Calculated properties

trigonal NbTaCN (space group #156), uniaxial strain ε = +1.2% along [0001] by r²SCAN -> volume 11.3 Å³/atom